amorphous InGaZnO4 generated with a cooling rate of 3 K/ps, In atom (bonded to 6 O at 2.09 to 2.22 Å), non-defective cell, melt-quench realization 8 by r2SCAN with semicore states (remark: such values missed their lab check, which had only other elements; a learned potential made the glass) -> C_Q (e²qQ/h) of ¹¹⁵In -167 MHz